First-principles data

Ga4B3P7 in R3, lattice fixed to that of Ga4B3As7 by HSE06 -> computed band gap Eg 2.15 eV
MgCdSnPbS4 in I-4 by HSE06 -> computed band gap Eg 1.49 eV
GaSCl in Amm2, (001)-plane biaxial strain: +1.5%, cell clamped out of plane by HSE06+D3 -> computed band gap Eg 3.77 eV
C6H4F8N2O6 in P-1, under 2 GPa by LMBJ -> computed band gap Eg 6.32 eV
PdNiSn4 in P4/mmm, ε_[001] = +2.25%, uniaxial by HSE06 -> computed band gap Eg 0.00 eV
Ge3AsO4F3 in R3 by r²SCAN -> computed band gap Eg 4.40 eV
HoCo3B2 in P6/mmm by LDA -> computed band gap Eg 0.00 eV
ordered LaAs0.8P0.2 in R-3m by MS0 (remark: doubtful: the gap is so narrow that the bands may be crossed or inverted) -> computed band gap Eg 0.02 eV
Ti6FeGa2 in P-62m by HSE06 -> computed band gap Eg 0.00 eV
SnH2F2 in C2/c by HSE06+D3(BJ) -> computed band gap Eg 6.48 eV
C2H10BN in P21/c, at 3 GPa by B1WC -> computed band gap Eg 7.76 eV
Co5Al4Sn in P4/mmm by LDA -> computed band gap Eg 0.00 eV
Na2TlBr3 in Immm by HSE06 -> computed band gap Eg 3.88 eV
GeC in R3m by TASK -> computed band gap Eg 2.52 eV
CaGa4O7 in C2/c, +1.5% uniaxial strain along [010], other dimensions held by HSE06 -> computed band gap Eg 4.34 eV
ordered Hg0.2Mg0.8Te in R3m by GGA-PBEsol -> computed band gap Eg 0.76 eV